According to r2SCAN+rVV10, Ca$_8$GeSb(001) surface in #99 has a surface energy per unit area of 0.64 J/m².